Simulation summary

cubic Laves phase lanthanum dialuminide by PET-OMat-S (machine-learned potential) -> E_form -0.51 eV atom⁻¹ [observed: formation enthalpy -151 kJ/mol, or -0.5217 eV/atom (cubic, 298 K)]
Nb2Si3C5 (Imm2) by PET-MAD-S 1.6 (machine-learned potential) -> E_form 0.01 eV atom⁻¹
W3MoO12 (P4mm) by PBE+rVV10L (remark: doubtful: it includes the strain energy of another functional's geometry) -> E_form -2.09 eV atom⁻¹
BiSbSe3 (Pnma) by WC (remark: doubtful: it includes the strain energy of another functional's geometry) -> E_form -0.33 eV atom⁻¹
MoSTe (R3m) by PET-OMat-S+D3(BJ) (machine-learned potential) -> E_form -0.60 eV atom⁻¹
ScAl3N4 (Pm-3m) by DFT-LDA -> E_form -1.69 eV atom⁻¹
Cd2SeTe (P3m1) by DFT (PBEsol) (remark: doubtful: it includes the strain energy of another functional's geometry) -> E_form -0.44 eV atom⁻¹
body-centered tetragonal zinc(II) oxide by SevenNet-l3i5 (machine-learned potential) -> E_form -1.41 eV atom⁻¹ [observed: ZnO (zincite, P63mc): formation enthalpy -348.28 kJ/mol (298 K)]
Ti2NbN3 (Pmmm) by DFT (PBEsol) -> E_form -1.71 eV atom⁻¹
TiMo3CN3 (P3m1) by PET-OMAD-S (machine-learned potential) -> E_form -0.67 eV atom⁻¹
Li18Si5Ge3 (P3m1) by PW91 -> E_form -0.31 eV atom⁻¹
HfNbS4 (P2/m) by PBE+D3(BJ) -> E_form -1.38 eV atom⁻¹
Al8P7Sb (Cm) by rSCAN (remark: doubtful: it includes the strain energy of another functional's geometry) -> E_form -0.67 eV atom⁻¹
HfMo2Nb2C5 (Imm2) by DFT (PBE) -> E_form -0.41 eV atom⁻¹
MgZnCl4 (C2/m) by PBE+D3(BJ) -> E_form -1.59 eV atom⁻¹
TaNb3PN3 (Pm) by r2SCAN meta-GGA -> E_form -1.05 eV atom⁻¹
Nb6AsP5 (Imm2) by DFT (PBE) (remark: doubtful: it includes the strain energy of another functional's geometry) -> E_form -0.97 eV atom⁻¹
η-Zr4Ru2N by PET-OMat-S+D3(BJ) (machine-learned potential) -> E_form -0.91 eV atom⁻¹
Y4AsPS3 (P-6m2) by DFT-LDA -> E_form -1.71 eV atom⁻¹
orthorhombic lead monoxide, 2D slab, 1 layer by PBE+D3(BJ) -> E_form -1.04 eV atom⁻¹
InGaAlSbAs2 (Pm) by PET-OMat-S+D3(BJ) (machine-learned potential) -> E_form -0.17 eV atom⁻¹
WSSe (P-3m1), sheet, 1 layer by PET-OMat-S+D3(BJ) (machine-learned potential) -> E_form -0.65 eV atom⁻¹
BaCaMg2Zn2 (Amm2) by DFT (PBE) -> E_form -0.13 eV atom⁻¹
SnPt3S8 (P-3m1) by PBE+D3(BJ) -> E_form -0.49 eV atom⁻¹